Simulation summary

Ce3 Tl1 (space group #221), +2% biaxial strain in the (001) plane by GGA-PBEsol → magnetic moment 0.61 μB per atom
Ag1 As2 Cu1 Mn2 (space group #25) by GGA-PBEsol → magnetic moment 0.00 μB per atom